HSE06 hybrid DFT gives V_O–2H complex near the interface of a-HfO2 on a-In3GaZn2O8 (d_int = 0.5 Å (in a-In3GaZn2O8, from interface #2)) (remark: one site in one model; the defect moves or rebonds away from this site; a lower structure may be missing; the passivant doesn't stay bonded at the defect; its depth differs with its charge; not checked against measurements) a total detachment energy of 2 H to free atoms, Fermi level at the valence band edge of amorphous In3GaZn2O8 of 9.35 eV, a total detachment energy of 2 H to free atoms, Fermi level at midgap of amorphous In3GaZn2O8 of 7.09 eV and a binding energy of 2 H relative to free atoms (positive = bound), with the Fermi level at the conduction band minimum of amorphous In3GaZn2O8 of 4.82 eV.
HSE06 hybrid DFT predicts that a Si vacancy with added 2 H near the interface of SiO2 on the polar faces of 4H-SiC (3.2 Å from the SiO2/4H-SiC(0001) Si-face interface (interface 1), on the 4H-SiC side) (remark: one site in one model; the defect moves or rebonds away from this site; a broken-symmetry spin state; not checked against measurements) has a total binding energy with respect to 2 isolated H atoms (positive = stable), with the charge state held at 0 of 8.34 eV and a binding energy (positive if bound) relative to 2 free H atoms (Fermi level at the VBM of 4H-SiC) of 4.89 eV.
r2SCAN meta-GGA predicts that V_O–2H complex near the interface of a-Al2O3 on a-InGa3Zn2O8 (d_int = 0.7 Å (in a-Al2O3, from interface #1)) (remark: one site in one model; a lower structure may be missing; includes a wider rearrangement of the stack; not checked against measurements) has a total binding energy with respect to 2 isolated H atoms (positive = stable), with the charge state held at +2 of 4.54 eV.
r2SCAN meta-GGA predicts that V_O–2H complex near the interface of a-Al2O3 on a-InGaZnO4 (d_int = 2.4 Å (in a-InGaZnO4, from interface #1)) (remark: one site in one model; a nearby site is lower; a lower state of another sort isn't counted; a lower structure may be missing; not checked against measurements) has a total binding energy with respect to 2 isolated H atoms (positive = stable), with the charge state held at +2 of 6.25 eV and a binding energy of 2 H relative to free atoms (positive = bound), with the Fermi level at the conduction band minimum of amorphous InGaZnO4 of 6.25 eV.
r2SCAN meta-GGA gives model 2 of an O vacancy with added 2 H near the a-SiO2/a-InGaZnO4 interface (d_int = 1.3 Å (in a-InGaZnO4, from interface #2)) (remark: one site in one model; a lower structure may be missing; the passivant doesn't stay bonded at the defect; an unsure charge correction; not checked against measurements) a total detachment energy of 2 H to free atoms, Fermi level at the valence band edge of amorphous InGaZnO4 of 8.60 eV and a total detachment energy of 2 H to free atoms, Fermi level at midgap of amorphous InGaZnO4 of 7.09 eV.
r2SCAN meta-GGA predicts that V_O–2H complex near the interface of a-Al2O3 on a-In3GaZn2O8 (d_int = 0.4 Å (in a-In3GaZn2O8, from interface #1)) (remark: one site in one model; a lower structure may be missing; not checked against measurements) has a total binding energy with respect to 2 isolated H atoms (positive = stable), with the charge state held at +2 of 5.08 eV.
HSE06 hybrid DFT predicts that V_O–2H complex near the interface of a-HfO2 on a-In2O3 (d_int = 5.4 Å (in a-HfO2, from interface #1)) (remark: one site in one model; not checked against measurements) has a total binding energy with respect to 2 isolated H atoms (positive = stable), with the charge state held at +1 of 4.11 eV and a total binding energy with respect to 2 isolated H atoms (positive = stable), with the charge state held at 0 of 5.69 eV.
HSE06 hybrid DFT predicts that a Si vacancy with added 2 H near the interface of Si3N4 on Si(001) (3.8 Å into the Si from interface 1) (remark: one site in one model; the defect moves or rebonds away from this site; includes a wider rearrangement of the stack; the carrier is trapped on other atoms nearby; not checked against measurements) has a total binding energy with respect to 2 isolated H atoms (positive = stable), with the charge state held at -1 of 5.39 eV.
HSE06 hybrid DFT gives an O vacancy with added 2 H near the interface of HfO2/SiO2 on Si0.75Ge0.25(001) strained to Si (0.1 Å deep in amorphous SiO2, taking interface 1, its contact with the top (001) face of Si0.75Ge0.25, as the origin) (remark: one site in one model; not checked against measurements) a total binding energy with respect to 2 isolated H atoms (positive = stable), with the charge state held at 0 of 4.64 eV, a binding energy (positive if bound) relative to 2 free H atoms (Fermi level at the VBM of Si0.75Ge0.25) of 4.64 eV, a binding energy (positive if bound) relative to 2 free H atoms (Fermi level at mid-gap of Si0.75Ge0.25) of 4.64 eV and a binding energy (positive if bound) relative to 2 free H atoms (Fermi level at the CBM of Si0.75Ge0.25) of 4.64 eV.
HISS gives an O vacancy with added 2 H near the interface of amorphous Al2O3 on amorphous InGaZn4O7 (1.0 Å into the amorphous InGaZn4O7 from interface 1) (remark: one site in one model; a lower structure may be missing; the passivant doesn't stay bonded at the defect; not checked against measurements) a total detachment energy of 2 H to free atoms, Fermi level at the valence band edge of amorphous InGaZn4O7 of 10.90 eV and a total detachment energy of 2 H to free atoms, Fermi level at midgap of amorphous InGaZn4O7 of 7.50 eV.
HISS predicts that V_O–2H complex near the interface of a-HfO2 on a-InGa3Zn2O8 (d_int = 0.1 Å (in a-HfO2, from interface #2)) (remark: one site in one model; not checked against measurements) has a total binding energy with respect to 2 isolated H atoms (positive = stable), with the charge state held at 0 of 4.21 eV.
r2SCAN+rVV10 gives an O vacancy with added 2 H near the interface of amorphous HfO2 on monolayer WSe2 (d_int = 2.0 Å (in a-HfO2, from interface #1)) (remark: one site in one model; not checked against measurements) a total binding energy with respect to 2 isolated H atoms (positive = stable), with the charge state held at +1 of 4.84 eV and a total binding energy with respect to 2 isolated H atoms (positive = stable), with the charge state held at 0 of 6.55 eV.
r2SCAN meta-GGA predicts that an O vacancy with added 2 H near the interface of amorphous Al2O3 on bixbyite In2O3(001) (7.3 Å into the bixbyite In2O3 from interface 1) (remark: one site in one model; the passivant doesn't stay bonded at the defect; an unsure charge correction; not checked against measurements) has a binding energy (positive if bound) relative to 2 free H atoms (Fermi level at the VBM of bixbyite In2O3) of 7.97 eV and a binding energy (positive if bound) relative to 2 free H atoms (Fermi level at mid-gap of bixbyite In2O3) of 6.30 eV.
HSE06 hybrid DFT gives V_O–2H complex near the interface of a-HfO2 on a-InGaZn4O7 (d_int = 0.9 Å (in a-InGaZn4O7, from interface #2)) (remark: one site in one model; a nearby site is lower; a lower state of another sort isn't counted; not checked against measurements) a total binding energy with respect to 2 isolated H atoms (positive = stable), with the charge state held at +1 of 4.82 eV.
r2SCAN meta-GGA gives an O vacancy with added 2 H near the interface of amorphous Al2O3 on β-Ga2O3(-201) (1.1 Å into the β-Ga2O3 from interface 1) (remark: one site in one model; the passivant doesn't stay bonded at the defect; includes a wider rearrangement of the stack; not checked against measurements) a binding energy (positive if bound) relative to 2 free H atoms (Fermi level at the VBM of β-Ga2O3) of 9.20 eV and a binding energy (positive if bound) relative to 2 free H atoms (Fermi level at mid-gap of β-Ga2O3) of 6.03 eV.